DFT results

RuNi2Al3 in P4/mmm by DFT (PBEsol) -> enthalpy of formation -0.68 eV per atom
Rb2PbSe2 in Ibam by PET-OMAD-S (machine-learned potential) -> enthalpy of formation -0.84 eV per atom
arsenic pentaselenide in C2/m, monoclinic by rev-vdW-DF2 -> enthalpy of formation -0.03 eV per atom
W2Mo2S5Te3 in P3m1 by rev-vdW-DF2 -> enthalpy of formation -0.63 eV per atom